Simulation summary

GGA-PBEsol predicts that a neutral P vacancy in Al3P2Sb (space group Imm2) (54-atom cell, from the pure elements) (remark: doubtful) has a defect formation energy of 3.68 eV. r²SCAN gives a neutral Ru-on-Si antisite in NbRu3Si2 (space group P4/mmm) (24-atom cell, from the pure elements) a defect formation energy of 2.58 eV. PET-MAD-S 1.6 (machine-learned potential) gives a neutral Cd-on-Hg antisite (site 1 of 2) in CdHg2ZnTe4 (space group No. 1) (vs. pure elements, 32 atoms/cell) a defect formation energy of -0.73 eV. MS1 predicts that a neutral vacancy on the Zr sublattice (site 2 of 2) in Zr2TiNb3N6 (space group No. 156) (vs. pure elements, 48 atoms/cell) (remark: doubtful: it includes the strain energy of another functional's geometry) has a defect formation energy of 2.75 eV. r²SCAN predicts that a neutral S-on-Se antisite (site 2 of 2) in Hg4S3Se (space group No. 156) (vs. pure elements, 48 atoms/cell) (remark: doubtful: it includes the strain energy of another functional's geometry) has a defect formation energy of -0.04 eV. WC gives a neutral vacancy on the N sublattice in Sr3FeN3 (space group No. 176) (vs. pure elements, 28 atoms/cell) (remark: doubtful: it includes the strain energy of another functional's geometry) a defect formation energy of 2.99 eV. HSE06 predicts that a neutral vacancy on the Ti sublattice in TiMo7 (space group No. 123) (Mo-rich limit, 32-atom supercell) (remark: doubtful: it includes the strain energy of another functional's geometry) has a defect formation energy of 4.20 eV. GGA-PBEsol predicts that neutral interstitial B in Ag7Al (space group No. 2) (Ag-rich limit, 24-atom supercell) has a defect formation energy of 2.07 eV. GGA-PBEsol predicts that a neutral native Pd interstitial in LaPd6Bi (space group No. 123) (vs. pure elements, 32 atoms/cell) has a defect formation energy of 1.08 eV. SCAN+rVV10 predicts that a neutral Y vacancy (14-fold site) in Y8Ru (space group P-62m) (27-atom cell, Y-rich) (remark: doubtful: it includes the strain energy of another functional's geometry) has a defect formation energy of 2.72 eV. PET-OMat-S (machine-learned potential) predicts that a neutral As vacancy (site 2 of 3) in Zr2CuAs4 (space group P-4m2) (28-atom cell, from the pure elements) has a defect formation energy of 0.31 eV. r²SCAN gives a neutral vacancy on the In sublattice in SrCa2In2Ge (space group No. 63) (vs. pure elements, 36 atoms/cell) a defect formation energy of 1.52 eV. r²SCAN gives a neutral Ta vacancy in TaMo2CN2 (space group P-6m2) (24-atom cell, from the pure elements) a defect formation energy of 2.69 eV. HSE06 predicts that a neutral Al-on-Ga antisite (site 5 of 6) in InGa6AlP8 (space group P1) (32-atom cell, from the pure elements) (remark: doubtful: it includes the strain energy of another functional's geometry) has a defect formation energy of -0.16 eV. OFR2 gives a neutral vacancy on the Mg sublattice (next to 6 Ag and 8 Mg) in Mg4Ag3 (space group No. 148) (Ag-rich limit, 28-atom supercell) (remark: doubtful: it includes the strain energy of another functional's geometry) a defect formation energy of 0.08 eV. MACE-MPA-0 (machine-learned potential) predicts that a neutral vacancy on the W sublattice (site 1 of 3) in TaNb4W5 (space group No. 123) (vs. pure elements, 40 atoms/cell) has a defect formation energy of 2.66 eV.